Computed values

VPdS2 in P-6m2 by HSE06 → B_0 125 GPa
As₃PY₄ in Pm3̄m, no. 221 by PET-OMat-S (machine-learned potential) → B_0 76 GPa
AlInN₂ in Pmc2₁, no. 26 by PET-OMAD-S (machine-learned potential) → B_0 161 GPa
As₂NiZr₂ in P6₃/mmc, no. 194 by r²SCAN → B_0 147 GPa
GeInMn in P4/nmm, no. 129 by PET-OMat-S (machine-learned potential) → B_0 58 GPa
Ta₈V in I4/mmm, no. 139 by MACE-MPA-0 (machine-learned potential) → B_0 196 GPa
Ni₃Sn in I4/mmm, no. 139 by r²SCAN → B_0 185 GPa
Nb2MnPd9 in P4/mmm by r²SCAN → B_0 192 GPa
W2B3 in Cmcm, on the lattice of Cr2B3 by MACE-MPA-0 (machine-learned potential) → B_0 723 GPa
TaMo2W3Al2 in C2 by PET-OMat-S (machine-learned potential) → B_0 211 GPa
KO2Cl in Cmcm by SevenNet-0 (machine-learned potential) → B_0 12 GPa
Sr4Ni3As in Pmm2 by MACE-MPA-0 (machine-learned potential) → B_0 30 GPa
BaCuLuTe₃ in Cmcm, no. 63 by PET-OMAD-S (machine-learned potential) → B_0 37 GPa
V4InC2As in P-6m2 by HSE06 → B_0 193 GPa
Pb5Mg2Se2Te5 in R3m by MACE-MPA-0 (machine-learned potential) → B_0 42 GPa
GaInLa₄N₂ in P6̄m2, no. 187, on the lattice of Sc4InGaN2 by MACE-MPA-0 (machine-learned potential) → B_0 265 GPa